Q: What does HSE06+D3(BJ) give for VTaCSe2 (space group P3m1) (remark: without LO-TO splitting)?
A: The highest zone-center phonon is 632 cm-1.

Q: What does MS0 give for HfZr3O8 (space group I-42m)?
A: The energy of mixing from HfO2 and ZrO2 in the P42/nmc structure is 0.766 meV/atom.

Q: What does DFT-r2SCAN give for Ba2LiAuAs2 (space group P-6m2) (+1% biaxial strain in the (10-10) plane)?
A: The volume is 28 Å³/atom.

Task: estimate the DFT-PBEsol result for antiperovskite Sc3InC (space group Pm-3m).
Answer: highest zone-centre vibration of the computed cell 536.7 cm⁻¹, Poisson's ratio (Hill average) 0.173, longitudinal speed of sound in a polycrystal 6.844 km/s, transverse speed of sound in a polycrystal 4.304 km/s and elastic Debye temperature 535.9 K